Calculations on CoAl5 (P2/m, #10) with r2SCAN yield a longitudinal speed of sound in a polycrystal of 7.532 km/s, a transverse speed of sound in a polycrystal of 4.336 km/s and an elastic Debye temperature of 591.2 K.
Calculations on potassium auride oxide (K3AuO) (Pm-3m, #221) (-1.5% biaxial strain in the (001) plane) with PBEsol yield a longitudinal speed of sound in a polycrystal of 3.217 km/s, a transverse speed of sound in a polycrystal of 1.824 km/s and an elastic Debye temperature of 200.4 K.
Calculations on Mg2ZnO3 (I4/mmm, #139) (+1.5% biaxial strain in the (001) plane) with PBEsol yield a longitudinal speed of sound in a polycrystal of 7.841 km/s, a transverse speed of sound in a polycrystal of 4.602 km/s and an elastic Debye temperature of 713.1 K.
With PBEsol, we obtain for BeCdSSe (P3m1, #156) (-2.25% biaxial strain in the (0001) plane) a longitudinal speed of sound in a polycrystal of 4.696 km/s, a transverse speed of sound in a polycrystal of 2.389 km/s and an elastic Debye temperature of 294.4 K.
Calculations on L12 LuAl3 (Pm-3m) with PET-OMat-S (machine-learned potential) yield a longitudinal speed of sound in a polycrystal of 5.334 km/s, a transverse speed of sound in a polycrystal of 3.310 km/s and an elastic Debye temperature of 410.0 K.
With PBEsol, we obtain for Au4BiPb (F-43m) a longitudinal speed of sound in a polycrystal of 3.023 km/s, a transverse speed of sound in a polycrystal of 1.210 km/s and an elastic Debye temperature of 148.0 K.
Calculations on CuAg3I4 (P-43m, #215) with PBE yield a longitudinal speed of sound in a polycrystal of 2.676 km/s, a transverse speed of sound in a polycrystal of 1.181 km/s and an elastic Debye temperature of 122.0 K.
With PET-MAD-S 1.6 (machine-learned potential), we obtain for gold(I) sulfide (Au2S) (Pn-3m, #224) a longitudinal speed of sound in a polycrystal of 2.839 km/s, a transverse speed of sound in a polycrystal of 0.754 km/s and an elastic Debye temperature of 87.83 K.
Calculations on zinc-blende BP (F-43m) (-1.2% uniaxial strain along [111]) with PBEsol yield a longitudinal speed of sound in a polycrystal of 11.43 km/s, a transverse speed of sound in a polycrystal of 7.385 km/s and an elastic Debye temperature of 1071 K. Experimentally, unstrained BP (F-43m) has a Debye temperature of 985 K.
Calculations on cubic rubidium selenide (+0.75% biaxial strain in the (001) plane) with PBEsol yield a longitudinal speed of sound in a polycrystal of 2.723 km/s, a transverse speed of sound in a polycrystal of 1.463 km/s and an elastic Debye temperature of 139.7 K.
With PBEsol, we obtain for InGaBN3 (Imm2) a longitudinal speed of sound in a polycrystal of 7.355 km/s, a transverse speed of sound in a polycrystal of 4.005 km/s and an elastic Debye temperature of 608.8 K.
Calculations on diamond-cubic Ge (Fd-3m) (at 3 GPa) with PET-OMAD-S (machine-learned potential) yield a longitudinal speed of sound in a polycrystal of 4.873 km/s, a transverse speed of sound in a polycrystal of 2.700 km/s and an elastic Debye temperature of 320.3 K. Experiment gives Ge (Fd-3m) at ambient pressure a longitudinal speed of sound of 5.41 km/s and a transverse speed of sound of 3.18 km/s (298 K, quasi-isotropic). Experiment gives Ge (diamond cubic, Fd-3m) at ambient pressure a Debye temperature of 378 K (calorimetric, from low-temperature heat capacity).